DFT-r2SCAN run on TbSbO4 in No. 2, (001) slab finished: surface energy per unit area = 1.20 J m⁻²
DFT-r2SCAN run on intermetallic Li3MgAu2 in No. 12, (010) slab finished: surface energy per unit area = 0.73 J m⁻²
r²SCAN+rVV10 run on ordered Mg0.5Zn0.5Te in No. 122, (102) slab finished: surface energy per unit area = 0.45 J m⁻²
DFT-r2SCAN run on dysprosium iridium silicide (DyIr2Si2) in No. 129, (111) slab finished: surface energy per unit area = 1.86 J m⁻²
DFT-r2SCAN run on copper scandium sulfide (CuScS2) in No. 166, (0001) slab (remark: may be polar) finished: surface energy per unit area = 1.73 J m⁻²
DFT-r2SCAN run on potassium manganese chromium sulfide (K2MnCr2S6) in No. 8, (001) slab (remark: may be polar) finished: surface energy per unit area = 0.95 J m⁻²
DFT-r2SCAN run on intermetallic EuRhIn2 in No. 63, (041) slab finished: surface energy per unit area = 0.94 J m⁻²
r²SCAN+rVV10 run on indium telluride (InTe5) in No. 8, (10-1) slab (remark: perhaps lowered by a distortion) finished: surface energy per unit area = 0.28 J m⁻²
DFT-r2SCAN run on filled skutterudite Co4SnSb12, (211) slab, spin-restricted finished: surface energy per unit area = 0.78 J m⁻²
DFT-r2SCAN run on intermetallic SrNiSn3 in No. 107, (101) slab, spin-restricted finished: surface energy per unit area = 0.72 J m⁻²
r²SCAN+rVV10 run on CdSiBi2 in No. 122, (211) slab finished: surface energy per unit area = 0.53 J m⁻²
DFT-r2SCAN run on CdSnAsP in No. 24, (011) slab finished: surface energy per unit area = 0.63 J m⁻²
r²SCAN+rVV10 run on Ba4AsSBr2 in P2/m, (10-1) surface finished: surface energy per unit area = 0.46 J m⁻²
DFT-r2SCAN run on LiCo6Ge6 in P6/mmm, (11-22) surface finished: surface energy per unit area = 1.59 J m⁻²
r²SCAN+rVV10 run on Fe5B2 in Cmmm, (131) surface finished: surface energy per unit area = 3.01 J m⁻²
DFT-r2SCAN run on Ta4C2N in No. 166, (10-17) slab finished: surface energy per unit area = 2.03 J m⁻²
r²SCAN+rVV10 run on Bi-II, (11-1) slab (remark: perhaps lowered by a distortion) finished: surface energy per unit area = 0.43 J m⁻² [expt.: Bi (phase not stated): mean surface energy 0.501 J/m² (509 to 518 K)]
DFT-r2SCAN run on manganese cobalt phosphide (MnCoP) in No. 62, (112) slab finished: surface energy per unit area = 1.69 J m⁻²
DFT-r2SCAN run on intermetallic LuCu4In in No. 216, (111) slab finished: surface energy per unit area = 1.67 J m⁻²
DFT-r2SCAN run on MAX-phase Hf2SnN, (0001) slab finished: surface energy per unit area = 1.49 J m⁻²
DFT-PBEsol run on intermetallic Sc3Zn2Al in No. 65, (131) slab finished: surface energy per unit area = 1.49 J m⁻²
DFT-r2SCAN run on La4O4Se2S in No. 38, (013) slab finished: surface energy per unit area = 0.74 J m⁻²
DFT-r2SCAN run on intermetallic V6Mo5Fe in No. 71, (011) slab finished: surface energy per unit area = 3.07 J m⁻²
DFT-r2SCAN run on intermetallic ThFe4Co in No. 187, (21-30) slab finished: surface energy per unit area = 2.00 J m⁻²
r²SCAN+rVV10 run on scandium bismuth phosphide (Sc2BiP) in No. 194, (10-10) slab finished: surface energy per unit area = 1.01 J m⁻²
DFT-r2SCAN run on intermetallic HfFeAl in No. 63, (111) slab finished: surface energy per unit area = 2.29 J m⁻²
DFT-r2SCAN run on barium yttrium indium oxide (BaYInO4) in No. 29, (100) slab finished: surface energy per unit area = 0.70 J m⁻²
DFT-r2SCAN run on Y4Pd3Ga16 in P4/mmm, (001) surface finished: surface energy per unit area = 1.00 J m⁻²
r²SCAN+rVV10 run on strontium aluminum phosphide (Sr3AlP3) in No. 64, (001) slab finished: surface energy per unit area = 0.60 J m⁻²
DFT-r2SCAN run on calcium zirconium oxide (Ca2ZrO4) in No. 12, (010) slab finished: surface energy per unit area = 0.75 J m⁻²
DFT-r2SCAN run on Sc4Sb3Se in No. 65, (201) slab finished: surface energy per unit area = 0.51 J m⁻²
r²SCAN+rVV10 run on calcium titanium oxide (CaTi2O4) in No. 63, (131) slab finished: surface energy per unit area = 1.50 J m⁻²